DFT results

* Rb2BaCd2Se2S2 (Cm): HSE06 Rb2BaCd2Se4–Rb2BaCd2S4 mixing energy (C2/m endmembers as reference) 1.994 meV atom⁻¹
* monoclinic Rb2BaCd2Se3S (Cm, #8): HSE06 (remark: doubtful: the cell and its end members may not have kept one structure) Rb2BaCd2Se4–Rb2BaCd2S4 mixing energy (C2/m endmembers as reference) 6.759 meV atom⁻¹